1. orthorhombic P2S3 in Pnma, no. 62: CAM-B3LYP photon energy at which the absorption coefficient reaches 10 μm⁻¹ 4.091 eV, real part of the complex refractive index at 193 nm 3.745, 193 nm extinction coefficient 3.227
2. B20 RuGe: HSE (remark: doubtful) photon energy at which the absorption coefficient reaches 10 μm⁻¹ 0.667 eV, reflectivity at 589 nm 50.09 %, real part of the complex refractive index at 589 nm 4.825, 589 nm extinction coefficient 2.176, real part of the complex refractive index at 193 nm 2.732, 193 nm extinction coefficient 2.686
3. tetragonal MgK2Cl2I2 in I4/mmm, no. 139, at a pressure of 1.5 GPa: HSE photon energy at which the absorption coefficient reaches 10 μm⁻¹ 6.140 eV, reflectivity at 589 nm 8.204 %, real part of the complex refractive index at 589 nm 1.803, 589 nm extinction coefficient 0.000, real part of the complex refractive index at 193 nm 2.388, 193 nm extinction coefficient 0.198
4. rhombohedral AlLaBi2O6 in R3, no. 146: r²SCAN photon energy at which the absorption coefficient reaches 10 μm⁻¹ 3.430 eV, reflectivity at 589 nm 18.48 %, real part of the complex refractive index at 589 nm 2.508, 589 nm extinction coefficient 0.000, real part of the complex refractive index at 193 nm 2.102, 193 nm extinction coefficient 1.514
5. LiBi2NbO6 in R3, R3 order with 67% unlike pairs: GGA-PBEsol (remark: doubtful: a label or description may not fit the structure that was computed) photon energy at which the absorption coefficient reaches 10 μm⁻¹ 2.863 eV, reflectivity at 589 nm 23.85 %, real part of the complex refractive index at 589 nm 2.909, 589 nm extinction coefficient 0.000, real part of the complex refractive index at 193 nm 1.912, 193 nm extinction coefficient 1.775
6. tetragonal AlKSiO4 in I-4, no. 82: GGA-PBEsol photon energy at which the absorption coefficient reaches 10 μm⁻¹ 6.631 eV, reflectivity at 589 nm 5.139 %, real part of the complex refractive index at 589 nm 1.586, 589 nm extinction coefficient 0.000, real part of the complex refractive index at 193 nm 1.892, 193 nm extinction coefficient 0.119; vs experiment: AlKSiO4 (kaliophilite): refractive index 1.532 (at 589 nm, single tabulated index)
7. Pb5GeO8 in P-1: r2SCAN+rVV10 photon energy at which the absorption coefficient reaches 10 μm⁻¹ 2.867 eV, reflectivity at 589 nm 20.87 %, real part of the complex refractive index at 589 nm 2.682, 589 nm extinction coefficient 0.000, real part of the complex refractive index at 193 nm 1.782, 193 nm extinction coefficient 1.466
8. tetragonal TiRb2ClBr5 in I4mm, no. 107, using the Rb2ZrClBr5 cell parameters: r2SCAN0 photon energy at which the absorption coefficient reaches 10 μm⁻¹ 4.096 eV, reflectivity at 589 nm 9.339 %, real part of the complex refractive index at 589 nm 1.880, 589 nm extinction coefficient 0.000, real part of the complex refractive index at 193 nm 1.403, 193 nm extinction coefficient 0.930
9. orthorhombic ordered Cd0.25Mg0.75Te in Pmm2, no. 25: r²SCAN photon energy at which the absorption coefficient reaches 10 μm⁻¹ 3.259 eV, reflectivity at 589 nm 19.89 %, real part of the complex refractive index at 589 nm 2.610, 589 nm extinction coefficient 0.000, real part of the complex refractive index at 193 nm 2.073, 193 nm extinction coefficient 2.268
10. orthorhombic ordered Ge1.5Si1.5C in Pmm2, no. 25, -1.2% uniaxial strain parallel to [001]: r²SCAN photon energy at which the absorption coefficient reaches 10 μm⁻¹ 2.347 eV, reflectivity at 589 nm 34.34 %, real part of the complex refractive index at 589 nm 3.796, 589 nm extinction coefficient 0.352, real part of the complex refractive index at 193 nm 1.536, 193 nm extinction coefficient 3.023
11. trigonal AlAsSiS in P3m1, no. 156, ε_biax = -1% in the (0001) plane: rev-vdW-DF2 photon energy at which the absorption coefficient reaches 10 μm⁻¹ 2.518 eV, reflectivity at 589 nm 32.77 %, real part of the complex refractive index at 589 nm 3.668, 589 nm extinction coefficient 0.181, real part of the complex refractive index at 193 nm 1.621, 193 nm extinction coefficient 2.987
12. CaTiBr6 in R-3: LC-ωPBE photon energy at which the absorption coefficient reaches 10 μm⁻¹ 7.389 eV, reflectivity at 589 nm 8.941 %, real part of the complex refractive index at 589 nm 1.853, 589 nm extinction coefficient 0.000, real part of the complex refractive index at 193 nm 2.226, 193 nm extinction coefficient 0.000
13. MgAl2O4 spinel in Fd-3m, -0.75% uniaxial strain along [111]: GGA-PBEsol (remark: doubtful: the k-mesh, or the interpolation on it, may be too coarse) photon energy at which the absorption coefficient reaches 10 μm⁻¹ 5.796 eV
14. tetragonal Ta2Bi2BaO9 in I4/mmm, no. 139: MN15-L photon energy at which the absorption coefficient reaches 10 μm⁻¹ 4.317 eV, reflectivity at 589 nm 16.78 %, real part of the complex refractive index at 589 nm 2.388, 589 nm extinction coefficient 0.000, real part of the complex refractive index at 193 nm 2.377, 193 nm extinction coefficient 1.594
15. Rb2SnH5F in I4mm, +1.5% uniaxial strain along [100]: GGA-PBEsol photon energy at which the absorption coefficient reaches 10 μm⁻¹ 4.366 eV, reflectivity at 589 nm 9.578 %, real part of the complex refractive index at 589 nm 1.896, 589 nm extinction coefficient 0.000, real part of the complex refractive index at 193 nm 1.914, 193 nm extinction coefficient 1.310
16. MgCdZnSe3 in P63mc, at 6 GPa: GGA-PBEsol photon energy at which the absorption coefficient reaches 10 μm⁻¹ 2.977 eV, reflectivity at 589 nm 22.85 %, real part of the complex refractive index at 589 nm 2.822, 589 nm extinction coefficient 0.152, real part of the complex refractive index at 193 nm 2.485, 193 nm extinction coefficient 2.201
17. tetragonal ordered Mg0.5Zn0.5Se0.25Te0.75 in P-4m2, no. 115: HSE photon energy at which the absorption coefficient reaches 10 μm⁻¹ 3.450 eV, reflectivity at 589 nm 18.94 %, real part of the complex refractive index at 589 nm 2.541, 589 nm extinction coefficient 0.000, real part of the complex refractive index at 193 nm 1.958, 193 nm extinction coefficient 2.177
18. Bi2VAsO8 in I-4, on the lattice of Y2VAsO8: r²SCAN photon energy at which the absorption coefficient reaches 10 μm⁻¹ 2.589 eV, reflectivity at 589 nm 21.38 %, real part of the complex refractive index at 589 nm 2.720, 589 nm extinction coefficient 0.000, real part of the complex refractive index at 193 nm 2.430, 193 nm extinction coefficient 1.297
19. rhombohedral Cr2VScO6 in R3, no. 146: r²SCAN (remark: not the ground state) photon energy at which the absorption coefficient reaches 10 μm⁻¹ 2.433 eV, reflectivity at 589 nm 19.97 %, real part of the complex refractive index at 589 nm 2.551, 589 nm extinction coefficient 0.373, real part of the complex refractive index at 193 nm 2.321, 193 nm extinction coefficient 1.355
20. tetragonal ordered AlSb0.5P0.5 in I-42d, no. 122, at a pressure of 2 GPa: DD-PBE0 photon energy at which the absorption coefficient reaches 10 μm⁻¹ 2.850 eV, reflectivity at 589 nm 29.23 %, real part of the complex refractive index at 589 nm 3.349, 589 nm extinction coefficient 0.127, real part of the complex refractive index at 193 nm 1.348, 193 nm extinction coefficient 2.670
21. monoclinic ordered InTa0.5Nb0.5O4 in P2, no. 3: DD-RSH-CAM photon energy at which the absorption coefficient reaches 10 μm⁻¹ 6.405 eV, reflectivity at 589 nm 11.40 %, real part of the complex refractive index at 589 nm 2.019, 589 nm extinction coefficient 0.000, real part of the complex refractive index at 193 nm 2.836, 193 nm extinction coefficient 0.158
22. monoclinic As4Se2S3 in C2/c, no. 15, -2.4% uniaxial strain parallel to [100]: MGGAC photon energy at which the absorption coefficient reaches 10 μm⁻¹ 2.291 eV, reflectivity at 589 nm 30.37 %, real part of the complex refractive index at 589 nm 3.413, real part of the complex refractive index at 193 nm 2.078, 193 nm extinction coefficient 1.775
23. LiVO3 in R-3: HSE photon energy at which the absorption coefficient reaches 10 μm⁻¹ 4.402 eV, reflectivity at 589 nm 15.33 %, real part of the complex refractive index at 589 nm 2.287, 589 nm extinction coefficient 0.000, real part of the complex refractive index at 193 nm 1.826, 193 nm extinction coefficient 0.942
24. Ca3Al3Sn2VO14 in P321: HSE photon energy at which the absorption coefficient reaches 10 μm⁻¹ 3.681 eV, reflectivity at 589 nm 11.02 %, real part of the complex refractive index at 589 nm 1.994, 589 nm extinction coefficient 0.000, real part of the complex refractive index at 193 nm 2.104, 193 nm extinction coefficient 0.742
25. Ge in P43212: revPBE0 photon energy at which the absorption coefficient reaches 10 μm⁻¹ 2.064 eV, reflectivity at 589 nm 49.56 %, real part of the complex refractive index at 589 nm 5.707, 589 nm extinction coefficient 0.522, real part of the complex refractive index at 193 nm 1.081, 193 nm extinction coefficient 3.042; vs experiment: Ge (Fd-3m): refractive index 4.01 (IR window material)
26. Lu2Pt2O7 in Fd-3m, -3.6% biaxial strain in the (111) plane: r²SCAN photon energy at which the absorption coefficient reaches 10 μm⁻¹ 3.140 eV, real part of the complex refractive index at 589 nm 2.831, 589 nm extinction coefficient 0.003, real part of the complex refractive index at 193 nm 1.950, 193 nm extinction coefficient 1.166
27. HfSn4S4Se6 in P3m1, -1% biaxial strain in the (0001) plane: evGW@r2SCAN photon energy at which the absorption coefficient reaches 10 μm⁻¹ 2.700 eV, reflectivity at 589 nm 27.30 %, real part of the complex refractive index at 589 nm 3.187, 589 nm extinction coefficient 0.056, real part of the complex refractive index at 193 nm 2.785, 193 nm extinction coefficient 2.242
28. trigonal ordered Cd0.75Zn0.25Se0.25Te0.75 in P3m1, no. 156: HSE photon energy at which the absorption coefficient reaches 10 μm⁻¹ 2.878 eV, reflectivity at 589 nm 23.31 %, real part of the complex refractive index at 589 nm 2.856, 589 nm extinction coefficient 0.167, real part of the complex refractive index at 193 nm 1.868, 193 nm extinction coefficient 2.360
29. InAl4As4Sb in I-4m2: GGA-PBEsol photon energy at which the absorption coefficient reaches 10 μm⁻¹ 2.071 eV, reflectivity at 589 nm 38.20 %, real part of the complex refractive index at 589 nm 4.170, 589 nm extinction coefficient 0.509, real part of the complex refractive index at 193 nm 1.005, 193 nm extinction coefficient 2.410
30. monoclinic GaBr2 in C2/m, no. 12, at a pressure of 1.5 GPa: r2SCAN+rVV10 photon energy at which the absorption coefficient reaches 10 μm⁻¹ 3.306 eV, reflectivity at 589 nm 15.04 %, real part of the complex refractive index at 589 nm 2.267, 589 nm extinction coefficient 0.000, real part of the complex refractive index at 193 nm 2.158, 193 nm extinction coefficient 1.014
31. tetragonal Sr2Ca2AsBiO in I4mm, no. 107: HLE17 photon energy at which the absorption coefficient reaches 10 μm⁻¹ 2.272 eV, reflectivity at 589 nm 29.29 %, real part of the complex refractive index at 589 nm 3.339, 589 nm extinction coefficient 0.248, real part of the complex refractive index at 193 nm 1.058, 193 nm extinction coefficient 1.777
32. tetragonal LuLiH4 in I4_1/a, no. 88: HSE photon energy at which the absorption coefficient reaches 10 μm⁻¹ 4.150 eV, reflectivity at 589 nm 12.31 %, real part of the complex refractive index at 589 nm 2.081, 589 nm extinction coefficient 0.000, real part of the complex refractive index at 193 nm 1.998, 193 nm extinction coefficient 0.987